DFT results

Calculations on IrTi2V in P4/mmm, no. 123 with r2SCAN meta-GGA yield a volume-normalized absorption cross section of a small nanosphere in water (400–700 nm) of 11 μm²/μm³ and a volume-normalized absorption cross section of a small nanosphere in water (700–1350 nm) of 3.8 μm²/μm³.
With r2SCAN meta-GGA, we obtain for NbAuZnGa in Pmmm a ⟨ε2^inter⟩ (800–2500 nm) of 20.
With r2SCAN+rVV10, we obtain for Na3PaSe4 in Cmmm, no. 65 a closest Pa–Se contact distance of 2.69 Å and a closest Na–Se contact distance of 2.90 Å.
With r2SCAN meta-GGA, we obtain for Sc5ZrAg4 in P4/mmm a Sc 3d electron count per atom (filled states) of 1.8, an occupied Sc 3d band center relative to the Fermi level of -1.52 eV, a Zr 4d electron count per atom (filled states) of 3.3, an occupied Zr 4d band center relative to the Fermi level of -0.97 eV, an Ag 4d electron count per atom (filled states) of 9.7 and an occupied Ag 4d band center relative to the Fermi level of -5.37 eV.
With r2SCAN meta-GGA, we obtain for Ba2GeIr3O12 in R-3m, no. 166 a D(EF) of 0.093 per eV per atom.
With r2SCAN shifted to the HSE06 gap, we obtain for SrZnOS in Pca21 an absorption threshold for vertical transitions at α = 1 μm⁻¹ of 3.56 eV, a calculated absorption edge offset above Eg of 0.06 eV, an absorption threshold for vertical transitions at α = 10 μm⁻¹ of 4.42 eV, an α_dir(589 nm) of 0.00 per μm and an ideal solar cell efficiency for a 0.5 μm thick absorber with direct absorption only of 1.1 %.
With r2SCAN+U, we obtain for Ca2NiO8Ta2 in C2/c, no. 15 an electron effective mass me* along the c direction of 2.1 m₀ and a me* along b of 2.9 m₀.
Calculations on HfN6Sc3Zr2 in C2/m, no. 12 with r2SCAN meta-GGA yield an EFG Vzz (Hf) of -1.49 ×10²¹ V/m², an EFG asymmetry parameter η at the Hf site of 0.07, a Hf quadrupolar coupling magnitude of 122 MHz, a highest nuclear quadrupole resonance frequency of hafnium of 26.1 MHz, an EFG Vzz (Zr) of 0.14 ×10²¹ V/m² and an EFG asymmetry parameter η at the Zr site of 0.14.
With r2SCAN+U, we obtain for CrO3Zn in C2/c, no. 15 a shear modulus of 58.1 GPa, a Young's modulus of 157 GPa, a transverse contraction ratio of 0.35, a density ρ of 5.21 g/cm3, an incompressibility K of 175 GPa and a Ranganathan–Ostoja-Starzewski anisotropy index of 1.3.
Calculations on AlBa3In3 in C2/m, no. 12 with r2SCAN meta-GGA yield an EFG Vzz (Al) of 0.83 ×10²¹ V/m², an EFG asymmetry parameter η at the Al site of 0.60, an Al quadrupolar coupling magnitude of 2.95 MHz and a highest nuclear quadrupole resonance frequency of aluminum of 0.834 MHz.
With r2SCAN+SOC, we obtain for Bi2ScO4Cl in P4/mmm a magnitude of the valence-band spin splitting of 0.00 meV, a valence-band spin-splitting coefficient α of 0.00 eV Å, a magnitude of the conduction-band spin splitting of 0.00 meV and a spin-splitting coefficient α for conduction electrons of 0.00 eV Å.
With r2SCAN+rVV10, we obtain for C15H7FO2 in P-1, no. 2 a second-order elastic constant C45 of 4.7 GPa, a second-order elastic constant C46 of -1.8 GPa and a second-order elastic constant C56 of -2.0 GPa.
With r2SCAN+rVV10 shifted to the HSE06 gap, we obtain for CH5PO3N2 in P-1, no. 2 an absorption threshold for vertical transitions at α = 1 μm⁻¹ of 5.90 eV, a calculated absorption edge offset above Eg of 0.12 eV, an absorption threshold for vertical transitions at α = 10 μm⁻¹ of 5.99 eV, an α_dir(589 nm) of 0.00 per μm and an ideal solar cell efficiency for a 0.5 μm thick absorber with direct absorption only of 0.0 %.
With r2SCAN+U, we obtain for CoTiV4O12 in C2 a Ti quadrupolar coupling magnitude of 12.6 MHz and a highest nuclear quadrupole resonance frequency of titanium of 2.62 MHz.
With r2SCAN meta-GGA, we obtain for YGaGe in P3m1 an EFG Vzz (Ge) of -1.35 ×10²¹ V/m², an EFG asymmetry parameter η at the Ge site of 0.00, a Ge quadrupolar coupling magnitude of 6.41 MHz and a highest nuclear quadrupole resonance frequency of germanium of 1.07 MHz.
Calculations on AuCo3Si6 in R-3m, no. 166 with r2SCAN meta-GGA yield a bulk modulus B0 of 167 GPa.